According to r²SCAN+rVV10 with HSE06 band edges, Pnma CuSbS2(001) on C2/c LuNbO4(110) has a valence band offset (CuSbS2 relative to LuNbO4) of 2.39 eV and a conduction band offset (CuSbS2 relative to LuNbO4) of -1.18 eV.
According to r²SCAN+rVV10 with HSE06 band edges, a PbF2(110)/cubic CdS(110) junction has a valence band offset (PbF2 relative to CdS) of -1.57 eV and a conduction band offset (PbF2 relative to CdS) of 1.75 eV.
At the r²SCAN+rVV10 with HSE06 band edges level, a RbCl(110)/AgCd2GaS4(100) junction shows a valence band offset (RbCl relative to AgCd2GaS4) of -2.54 eV and a conduction band offset (RbCl relative to AgCd2GaS4) of 1.53 eV.
According to r²SCAN+rVV10 with HSE06 band edges, Cmcm BaZnOS(010) on P63mc ZnS(10-10) [4H polytype] has a valence band offset (BaZnOS relative to ZnS) of -0.423 eV and a conduction band offset (BaZnOS relative to ZnS) of -0.486 eV.
According to r²SCAN+rVV10 with HSE06 band edges, a CsPbF3(110)/Sb2Se3(100) junction has a valence band offset (CsPbF3 relative to Sb2Se3) of 0.340 eV and a conduction band offset (CsPbF3 relative to Sb2Se3) of 1.76 eV.
At the r²SCAN+rVV10 with HSE06 band edges level, a NaI(100)/monoclinic Al2O3(100) junction shows a valence band offset (NaI relative to Al2O3) of 2.09 eV and a conduction band offset (NaI relative to Al2O3) of -0.0778 eV.
According to r²SCAN+rVV10 with HSE06 band edges, a LiI(100)/ScNiBi(110) junction has a valence band offset (LiI relative to ScNiBi) of -3.98 eV and a conduction band offset (LiI relative to ScNiBi) of 0.783 eV.
According to r²SCAN+rVV10 with HSE06 band edges, a PbF2(111)/InSe(0001) (P63/mmc) junction has a valence band offset (PbF2 relative to InSe) of -2.05 eV and a conduction band offset (PbF2 relative to InSe) of 2.26 eV.